Computed values

When HfCoAl [P-62m] is calculated with PET-OMat-S (machine-learned potential) (remark: without LO-TO splitting), the highest Γ-point phonon frequency is 336 cm⁻¹. We ran GGA-PBEsol on Hf substituting for Ti (site 1 of 2) in Ba4Ti3O10 [Fmm2] (1 in 6) and found that its substitutional energy is -0.89 eV. When the neutral N vacancy in AsCaN [No. 11] (vs. pure elements, 48 atoms/cell) is calculated with PBEsol+D3(BJ) (remark: doubtful: it includes the strain energy of another functional's geometry), the formation enthalpy is 0.94 eV. As measured, MnNi3 (Pm-3m) has a saturation moment per atom of 1.02 μB (Cu3Au type (L1_2)). When L12 MnNi₃ is calculated with GGA-PBEsol, the magnetic moment per atom is 1.13 μB/atom.